## AsB4NP2 [R3m]
MGGAC results
effective mass of electrons: 0.32 m0